Calculated properties

Formula; Case; Method; Remark; Equilibrium defect charge at EF − EV = 0, referenced to the 4H-SiC valence band [e]; Stable defect charge in the n-type limit (EF = E_CBM) of 4H-SiC [e]
oxygen vacancy close to the interface between SiO₂ and the polar faces of 4H-SiC (model 3); 5.2 Å deep in a-SiO₂ on C-face 4H-SiC (000-1), interface 2, 2 Si neighbours; HSE06; "one site in one model; shallow levels aren't counted"; 2; 0.00